First-principles data

Calculations on a 5-atom Cu cluster on Rh(111) (lowest flat-lying form) with GGA-PBEsol yield a shortest Cu-Cu distance within the cluster of 2.48 Å, a shortest distance to a surface Rh atom of 2.47 Å, a net Bader charge on the cluster of 0.49 e, a net Hirshfeld spin moment on the cluster of 0.0 μB and an adhesion energy against the free cluster frozen in this shape (positive if bound) of 9.89 eV.
Calculations on substitutional titanium on the indium site next to a vacancy on the indium sublattice (TiIn–VIn) in bixbyite In2O3 (Ia-3, cubic) (charge -1, spin 1/2, on the In site with 6 O at a mean 2.18 Å and the In site with 6 O at a mean 2.19 Å, about C1 symmetry, nucleus: Ti with 6 O at 1.82 to 2.22 Å, part of the defect, 5.28 Å from the atom with the most spin) with HSE (remark: transition-metal guests' couplings missed their lab check; this charge is never the stable one) yield a principal ⁴⁷Ti hyperfine value (smallest in size) of 0.04 MHz, a principal ⁴⁷Ti hyperfine value (middle in size) of 0.05 MHz, a principal ⁴⁷Ti hyperfine value (largest in size) of -0.05 MHz and a core-polarization part of the isotropic ⁴⁷Ti hyperfine coupling of -0.01 MHz.
With r²SCAN+rVV10, we obtain for non-polar orthorhombic (Pbcn) ZrO2 with Sc on 6.25% of the cation sites and F on 3.12% of the anion sites (stress-free, one quasi-random Zr30Sc2O62F2 cell) (remark: not checked against measurements) a shortest edge of the pseudocubic cell of 5.015 Å, a middle edge of the pseudocubic cell of 5.193 Å and a longest edge of the pseudocubic cell of 5.630 Å.
Calculations on the 8-formula-unit anatase TiO2 supercell with 1 Hf substituted for Ti ((001) film at -2% biaxial strain, space group P-42m, the ideal anatase cell's axes a ≤ b, single domain at 0 K and fixed strain) with GGA-PBEsol (remark: the same calculation in r2SCAN+rVV10 missed its lab check; its symmetry isn't settled) yield a permittivity between fields of ±1 MV/cm (normal to the film) of 26.4, a polarization induced by 1 MV/cm (normal to the film) of 2.25 μC/cm² and an energy density stored at 1 MV/cm (normal to the film) of 1.12 J/cm³.
Calculations on an ordered monolayer of the phosphonic acid C12H27O3P (R-PO(OH)2 → RPO3H* + H*, R = dodecyl, H* on a surface anion) on adsorbate-free monoclinic ZrO2(-111) surface with r²SCAN+rVV10 on rev-vdW-DF2 geometries (remark: not checked against measurements; a small difference, which magnifies errors; at one density or more, a proton has passed between the heads, so the equation gives their average form; at one density or more, protons moved, so the layer isn't quite the equation's product) yield a reaction energy per added molecule (on going from 2.25 to 4.51 per nm², negative if favourable) of -2.8 eV.
With r²SCAN on HSE06 geometries, we obtain for Si on N's site next to a vacancy of N in beta-Si3N4 (P63/m) (charge +1, spin 1/2, on the N site with 3 Si at a mean 1.73 Å and the N site with 3 Si at a mean 1.74 Å, about C1 symmetry, nucleus: Si with 3 N at 1.73 to 1.74 Å, 3.02 Å from the atom with the most spin) (remark: the isotropic part lacks core polarization) an isotropic ²⁹Si hyperfine coupling a of -311 MHz and an axial ²⁹Si hyperfine coupling b (A∥ = a + 2b) of -24.1 MHz.
Calculations on the complex of Co(C2H5)(CO)3 with Zn(CH2CHCH2)(C2H5) formed when Co(CH2CHCH2)(CO)3 and Zn(C2H5)2 exchange ligands in the gas phase (singlet) with ωB97X-D3(BJ) (ωB97X-V for some structures) yield an entropy at 298 K and 1 bar relative to the separated reactants of -189.4 J/(mol K).
With r²SCAN, we obtain for heavily B-doped Si3Ge (P-4m2) with 1.56% substitution on the Ge sublattice (1.9×10²⁰ cm⁻³) (ordered alloy, periodic array of neutral dopants, at the undoped r2SCAN lattice, no spin-orbit coupling) (remark: the same calculation in HSE06 missed its lab check) an optical effective mass (undoped host with as many holes in rigid bands) of 0.315 m_e and a unscreened plasma energy (undoped host with as many holes in rigid bands) of 0.908 eV.